Simulation summary

## gas-phase DEA channel CF3CH2OCF2CHF2 + e⁻ → CHF2CFOCH2CF3⁻ (as loosely bound fragments) + F, parent molecule: 1,1,2,2-tetrafluoroethyl 2,2,2-trifluoroethyl ether
ωB97M-V//ωB97X-D3(BJ) results
remark: not checked against measurements
0 K thermochemical threshold energy: 1.95 eV

## gas-phase DI channel e⁻ + SiFBrI2 → 2e⁻ + SiBrI2⁺ + F
ωB97M-V//ωB97X-D3(BJ) results
remark: not checked against measurements
0 K thermochemical threshold energy: 13.57 eV

## gas-phase dissociative electron attachment e⁻ + GaH2(OSiMe3) → GaH(OSiMe3)⁻ + H
r2SCAN-D4//ωB97X-D3(BJ) results
remark: not checked against measurements
0 K thermochemical threshold energy: 1.63 eV

## the gas-phase dissociative electron attachment e⁻ + Ta(NtBu)(OH) → Ta(OH) + NtBu⁻
ωB97M-V//ωB97X-D3(BJ) results
remark: not checked against measurements; spin-contaminated
0 K thermochemical threshold energy: 5.68 eV

## free-electron attachment to gas-phase Se(SiH3) producing the atomic selenium anion and neutral SiH3
ωB97M-V//ωB97X-D3(BJ) results
remark: not checked against measurements
0 K thermochemical threshold energy: 1.21 eV

## electron-induced heterolytic cleavage BHI → BH⁺ + I⁻ in the gas phase
r2SCAN-D4//ωB97X-D3(BJ) results
remark: not checked against measurements
0 K thermochemical threshold energy: 9.73 eV

## gas-phase dissociative electron attachment e⁻ + GeCl(OEt) → GeCl + OEt⁻
B2GP-PLYP-D3(BJ)//ωB97X-D3(BJ) results
remark: not checked against measurements
0 K thermochemical threshold energy: 2.39 eV

## gas-phase ion-pair process e⁻ + ZrF3(OH) → ZrF3⁺ + OH⁻ + e⁻
r2SCAN-D4//ωB97X-D3(BJ) results
remark: not checked against measurements
0 K thermochemical threshold energy: 11.66 eV